{"compound": "ζ-V4C3", "system": "(10-11) surface, film thickness 5.0 Å", "method": "r²SCAN+D3(BJ)-ATM", "near-Fermi-level density of states (DOS, window half-width ≈ 0.2 eV) [states/eV per atom]": 0.556}
{"compound": "ThNiAl intermetallic", "space_group": "P-62m", "system": "(10-10) surface, film thickness 12.0 Å", "method": "HSE06", "WF [eV]": 2.97}